DFT results

Q: What does DFT-PBE give for Bi2FeO6Sc [R3, no. 146] (SL with (m, n) = (1, 1))?
A: The calculated energy gap is 1.04 eV.

Task: estimate the HSEsol result for a 2D sheet of S2Sn (bilayer, parallel stacking, S over Sn).
Answer: calculated smallest valence-to-conduction band gap at the same k-point 2.345 eV

Task: estimate the PET-MAD-S 1.6+D3(BJ) (machine-learned potential) result for Sb4S2TeSeI4 [Pm] (1 + 1 superlattice).
Answer: modulus of rigidity (Hill average) 9.98 GPa, isotropic Young's modulus in the Voigt–Reuss–Hill (VRH) scheme 25.61 GPa, maximum zone-centre vibrational frequency of the computational cell 322.5 cm-1 and Poisson's ratio (Hill) 0.283

Task: estimate the DFT-PBEsol result for Cd2MgS2Se2Zn [P3m1, no. 156] (SL with (m, n) = (2, 2)).
Answer: conduction-band effective mass 0.13 m0